{"compound": "a parallel bilayer of WSe2 in AbA AbA stacking", "system": "under a vertical pressure of 1 GPa, sites lettered from the bottom, anions in capitals", "method": "DFT (LDA)", "remark": "not checked against measurements", "generalised stacking-fault enthalpy measured from the AbA BcB registry [meV per unit cell]": 108.71, "interlayer spacing d (between the facing atomic planes) [Å]": 3.636}
{"compound": "a parallel bilayer of WS2 midway between AbA BcB and AbA CaC stacking", "system": "under a vertical pressure of 8 GPa, sites lettered from the bottom, anions in capitals", "method": "HSE06-D3(BJ) on r²SCAN+rVV10 geometries", "remark": "not checked against measurements; sensitive to the layer spacing, which this method didn't relax", "generalised stacking-fault enthalpy measured from the AbA BcB registry [meV per unit cell]": 70.78}
{"compound": "parallel bilayer of H-MoTe2 in AbA AbA stacking", "system": "at 4 GPa vertical pressure, sites listed from the bottom up, capitals for anions", "method": "optB86b-vdW", "remark": "not checked against measurements; sensitive to the choice of valence shells", "generalised stacking-fault enthalpy measured from the AbA BcB registry [meV per unit cell]": 276.53, "interlayer spacing d (between the facing atomic planes) [Å]": 3.732}
{"compound": "parallel-stacked bilayer MoS2 at the midpoint of the sliding path from AbA BcB to AbA CaC", "system": "at 8 GPa vertical pressure, sites listed from the bottom up, capitals for anions", "method": "optB86b-vdW", "remark": "not checked against measurements; sensitive to the choice of valence shells", "generalised stacking-fault enthalpy measured from the AbA BcB registry [meV per unit cell]": 59.75, "interlayer spacing d (between the facing atomic planes) [Å]": 2.632}